| formula | space group | measured | theory | result |
|---|---|---|---|---|
| InGaSbSe2 | R-3m | - | r2SCAN+rVV10 | density 5.35 g/cm³; cohesive energy 3.26 eV/atom |
| YThH6 | Pm-3 | - | DFT (PBE) | density 7.10 g/cm³; energy above competing phases 40 meV/atom; cohesive energy 3.53 eV/atom; states at Fermi level 0.25 per eV per atom |
| 1T-tantalum carbosulfide | - | - | r2SCAN+rVV10 | density 9.10 g/cm³; energy above competing phases -40 meV/atom; cohesive energy 7.14 eV/atom; states at Fermi level 0.27 per eV per atom |
| Sn2Ta2O7 | Cc | Sn2Ta2O7 (sukulaite, Fd-3m): density 8.33 g/cm³ (synthetic) | DFT (r2SCAN) | density 7.71 g/cm³; energy above competing phases 85 meV/atom; cohesive energy 6.26 eV/atom |
| Li2BaSrN2 | P-3m1 | - | r2SCAN+rVV10 | density 4.76 g/cm³; energy above competing phases 127 meV/atom; cohesive energy 3.32 eV/atom |
| YMgRh4 | F-43m | - | DFT (r2SCAN) | density 8.68 g/cm³; energy above competing phases 4 meV/atom; cohesive energy 5.14 eV/atom; states at Fermi level 0.69 per eV per atom |
| Ti2AuN MAX phase | - | - | DFT (r2SCAN) | density 9.48 g/cm³; energy above competing phases 37 meV/atom; states at Fermi level 0.36 per eV per atom |
| LiAlP2Se6 | P312 | - | rev-vdW-DF2 | density 4.08 g/cm³; energy above competing phases -38 meV/atom |
| tellurium(IV) oxide (TeO2) | Pnma | TeO2 (P41212): cohesive energy 241.8 kcal/mol; TeO2 (α (paratellurite), P41212): density 6 g/cm³ (single crystal) | r2SCAN+rVV10 | density 6.20 g/cm³; energy above competing phases 30 meV/atom; cohesive energy 3.82 eV/atom |
| LiHf2VN4 | I-4m2 | - | DFT (PBEsol) | density 9.65 g/cm³; states at Fermi level 0.41 per eV per atom |
| LiBeB2N3 | Cm | - | DFT (r2SCAN) | density 1.99 g/cm³; cohesive energy 5.79 eV/atom |
| TaAs2S2 | R3m | - | r2SCAN+D3 | density 6.38 g/cm³; energy above competing phases 24 meV/atom; states at Fermi level 0.49 per eV per atom |
| Zr2SnSb3 | Pmc21 | - | r2SCAN+rVV10 | density 7.74 g/cm³; energy above competing phases -8 meV/atom; cohesive energy 4.61 eV/atom; states at Fermi level 0.29 per eV per atom |
| Li2In | Cmcm | - | DFT (r2SCAN) | density 3.84 g/cm³; energy above competing phases -11 meV/atom; cohesive energy 2.21 eV/atom; states at Fermi level 0.24 per eV per atom |
| AcBeSnH | P3m1 | - | DFT (r2SCAN) | density 7.43 g/cm³; energy above competing phases -29 meV/atom; cohesive energy 3.86 eV/atom |
| KF3 | Pnnm | - | DFT (r2SCAN) | density 2.35 g/cm³; cohesive energy 2.43 eV/atom |